Calculated properties

Task: estimate the PBEsol on rescaled r2SCAN geometries result for a free-standing 3.04 nm thick (110) film of NiAl in Pm-3m (15 atomic layers, with 8.6 H atoms/nm² adsorbed in an ordered layer on the top face, 300 K, current along [001]) (remark: not checked against measurements).
Answer: width-normalised Sharvin conductance G_Sh/W 32.8 G₀/nm, specific ballistic conductance G_b/A 0.837 ×10¹⁵ S/m², area-normalized ballistic conductance relative to bulk 0.842, relative conductivity σ/σ_bulk (constant-τ approximation, same τ for both) 0.703 and fraction of the adsorbate-free film's ballistic conductance along the same lattice direction 0.875

Q: What does DFT (r2SCAN) give for a suspended (111)-oriented film, 0.69 nm in thickness, of Al in Fm-3m, #225 (3 atomic planes, ordered array of 7.3 O adatoms per nm² on the upper surface, at 300 K, current flow in the [1-21] direction) (remark: not checked against measurements)?
A: The width-normalized ballistic conductance at ΔE_F = -0.2 eV is 6.40 G₀/nm, the width-normalized ballistic conductance at ΔE_F = -0.1 eV is 6.65 G₀/nm, the width-normalized ballistic conductance at ΔE_F = +0.1 eV is 5.57 G₀/nm and the width-normalized ballistic conductance at ΔE_F = +0.2 eV is 4.88 G₀/nm.

Task: estimate the PBEsol + non-self-consistent spin-orbit coupling on rescaled r2SCAN geometries result for a suspended (11-20)-oriented film, 0.65 nm in thickness, of MoP in P-6m2, #187 (4 monolayers, 300 K, transport along [0001]) (remark: not checked against measurements).
Answer: width-normalised Sharvin conductance G_Sh/W 5.45 G₀/nm, specific ballistic conductance G_b/A 0.657 ×10¹⁵ S/m², area-normalized ballistic conductance relative to bulk 0.867 and relative conductivity σ/σ_bulk (constant-τ approximation, same τ for both) 0.426

Q: What does RPBE on rescaled r2SCAN geometries give for a free-standing 1.79 nm thick (110) film of W in Im-3m (8 atomic layers, 300 K, current along [001]) (remark: not checked against measurements)?
A: The width-normalised Sharvin conductance G_Sh/W is 25.3 G₀/nm, the specific ballistic conductance G_b/A is 1.08 ×10¹⁵ S/m², the area-normalized ballistic conductance relative to bulk is 1.20 and the relative conductivity σ/σ_bulk (constant-τ approximation, same τ for both) is 1.03.

Task: estimate the PBEsol on rescaled r2SCAN geometries result for a suspended (111)-oriented film, 0.62 nm in thickness, of Cu in Fm-3m, #225 (3 atomic planes, ordered array of 9 O adatoms per nm² on the upper surface, at 300 K, current flow in the [1-21] direction) (remark: not checked against measurements; functionals differ widely on its moments).
Answer: width-normalized ballistic conductance at ΔE_F = -0.2 eV 5.24 G₀/nm, width-normalized ballistic conductance at ΔE_F = -0.1 eV 7.17 G₀/nm, width-normalized ballistic conductance at ΔE_F = +0.1 eV 6.06 G₀/nm and width-normalized ballistic conductance at ΔE_F = +0.2 eV 7.10 G₀/nm

Task: estimate the RPBE on rescaled r2SCAN geometries result for a suspended (110)-oriented film, 0.67 nm in thickness, of Mo in Im-3m, #229 (3 atomic planes, ordered array of 7.1 N adatoms per nm² on the upper surface, at 300 K, current flow in the [1-1-1] direction) (remark: not checked against measurements).
Answer: width-normalised Sharvin conductance G_Sh/W 8.40 G₀/nm, specific ballistic conductance G_b/A 0.966 ×10¹⁵ S/m², area-normalized ballistic conductance relative to bulk 0.791, relative conductivity σ/σ_bulk (constant-τ approximation, same τ for both) 0.492 and fraction of the adsorbate-free film's ballistic conductance along the same lattice direction 0.614

Task: estimate the DFT (r2SCAN) result for a suspended (100)-oriented film, 1.14 nm in thickness, of Rh in Fm-3m, #225 (6 monolayers, 300 K, transport along [001]) (remark: not checked against measurements).
Answer: width-normalized ballistic conductance at ΔE_F = -0.2 eV 28.0 G₀/nm, width-normalized ballistic conductance at ΔE_F = -0.1 eV 28.4 G₀/nm, width-normalized ballistic conductance at ΔE_F = +0.1 eV 26.6 G₀/nm and width-normalized ballistic conductance at ΔE_F = +0.2 eV 27.5 G₀/nm

Task: estimate the RPBE on rescaled r2SCAN geometries result for a suspended (100)-oriented film, 1.35 nm in thickness, of Ir in Fm-3m, #225 (7 monolayers, 300 K, transport along [001]) (remark: not checked against measurements).
Answer: width-normalized ballistic conductance at ΔE_F = -0.2 eV 31.2 G₀/nm, width-normalized ballistic conductance at ΔE_F = -0.1 eV 31.0 G₀/nm, width-normalized ballistic conductance at ΔE_F = +0.1 eV 30.8 G₀/nm and width-normalized ballistic conductance at ΔE_F = +0.2 eV 31.7 G₀/nm

Q: What does PBEsol on rescaled r2SCAN geometries give for a free-standing 1.81 nm thick (110) film of MoSi2 in I4/mmm (8 atomic layers, with 5.6 N atoms/nm² adsorbed in an ordered layer on the top face, 300 K, current along [1-10]) (remark: not checked against measurements)?
A: The width-normalized ballistic conductance at ΔE_F = -0.2 eV is 3.58 G₀/nm, the width-normalized ballistic conductance at ΔE_F = -0.1 eV is 3.94 G₀/nm, the width-normalized ballistic conductance at ΔE_F = +0.1 eV is 6.19 G₀/nm and the width-normalized ballistic conductance at ΔE_F = +0.2 eV is 6.15 G₀/nm.

Task: estimate the RPBE on rescaled r2SCAN geometries result for a suspended (111)-oriented film, 0.46 nm in thickness, of Mo3Al in Pm-3n, #223 (7 atomic layers thick, Al-terminated top and bottom, current in the [10-1] direction at 300 K) (remark: not checked against measurements).
Answer: width-normalized ballistic conductance at ΔE_F = -0.2 eV 1.15 G₀/nm, width-normalized ballistic conductance at ΔE_F = -0.1 eV 1.89 G₀/nm, width-normalized ballistic conductance at ΔE_F = +0.1 eV 2.37 G₀/nm and width-normalized ballistic conductance at ΔE_F = +0.2 eV 2.45 G₀/nm

Q: What does DFT (r2SCAN) give for a suspended (111)-oriented film, 0.61 nm in thickness, of CoSi2 in Fm-3m, #225 (6 atomic layers, Si termination top and bottom, bulk-truncated d_12(Si–Co) = 0.77 Å, ordered F adatoms (8.2 nm⁻²) on the top face only, 300 K, I ∥ [1-21]) (remark: not checked against measurements)?
A: The width-normalized ballistic conductance at ΔE_F = -0.2 eV is 5.72 G₀/nm, the width-normalized ballistic conductance at ΔE_F = -0.1 eV is 5.02 G₀/nm, the width-normalized ballistic conductance at ΔE_F = +0.1 eV is 4.30 G₀/nm and the width-normalized ballistic conductance at ΔE_F = +0.2 eV is 4.72 G₀/nm.

Task: estimate the DFT (r2SCAN) result for a suspended (110)-oriented film, 1.17 nm in thickness, of Ta in Im-3m, #229 (5 atomic planes, ordered array of 6.5 O adatoms per nm² on the upper surface, at 300 K, current flow in the [1-1-1] direction) (remark: not checked against measurements).
Answer: width-normalized ballistic conductance at ΔE_F = -0.2 eV 15.5 G₀/nm, width-normalized ballistic conductance at ΔE_F = -0.1 eV 15.3 G₀/nm, width-normalized ballistic conductance at ΔE_F = +0.1 eV 14.3 G₀/nm and width-normalized ballistic conductance at ΔE_F = +0.2 eV 14.1 G₀/nm

Task: estimate the PBEsol on rescaled r2SCAN geometries result for a suspended (100)-oriented film, 0.41 nm in thickness, of Au in Fm-3m, #225 (2 monolayers, 300 K, transport along [011]) (remark: not checked against measurements).
Answer: width-normalised Sharvin conductance G_Sh/W 5.36 G₀/nm, specific ballistic conductance G_b/A 1.02 ×10¹⁵ S/m², area-normalized ballistic conductance relative to bulk 1.11 and relative conductivity σ/σ_bulk (constant-τ approximation, same τ for both) 1.14

Task: estimate the RPBE on rescaled r2SCAN geometries result for a free-standing 0.71 nm thick (111) film of Al3Sc in Pm-3m (3 atomic layers, with 3.5 O atoms/nm² adsorbed in an ordered layer on the top face, 300 K, current along [1-21]) (remark: not checked against measurements).
Answer: width-normalized ballistic conductance at ΔE_F = -0.2 eV 3.88 G₀/nm, width-normalized ballistic conductance at ΔE_F = -0.1 eV 3.84 G₀/nm, width-normalized ballistic conductance at ΔE_F = +0.1 eV 3.21 G₀/nm and width-normalized ballistic conductance at ΔE_F = +0.2 eV 3.22 G₀/nm

Task: estimate the RPBE on rescaled r2SCAN geometries result for a suspended (100)-oriented film, 0.75 nm in thickness, of RuAl in Pm-3m, #221 (5 atomic layers thick, Al-terminated top and bottom, current in the [010] direction at 300 K) (remark: not checked against measurements).
Answer: width-normalized ballistic conductance at ΔE_F = -0.2 eV 6.15 G₀/nm, width-normalized ballistic conductance at ΔE_F = -0.1 eV 5.31 G₀/nm, width-normalized ballistic conductance at ΔE_F = +0.1 eV 4.52 G₀/nm and width-normalized ballistic conductance at ΔE_F = +0.2 eV 4.26 G₀/nm

Q: What does PBEsol on rescaled r2SCAN geometries give for a suspended (111)-oriented film, 1.72 nm in thickness, of ZrN in Fm-3m, #225 (13 atomic layers thick, Zr-terminated top and bottom, current in the [1-21] direction at 300 K) (remark: not checked against measurements; functionals differ widely on its moments; another spin state competes)?
A: The width-normalised Sharvin conductance G_Sh/W is 17.4 G₀/nm, the specific ballistic conductance G_b/A is 0.790 ×10¹⁵ S/m², the area-normalized ballistic conductance relative to bulk is 0.687, the relative conductivity σ/σ_bulk (constant-τ approximation, same τ for both) is 0.306 and the majority-spin ballistic conductance fraction G_maj/(G_maj + G_min) is 50 %.